First-principles data

P21/c HfO2 co-doped with 6.25% Y and 3.12% Si on the cation sublattice, charge-compensated by vacancies on 1.56% of O sites, 0 GPa, Hf29Y2SiO63 quasirandom supercell, single configuration by r2SCAN+rVV10 (remark: not checked against measurements) -> one third of the trace of the optical dielectric tensor 4.45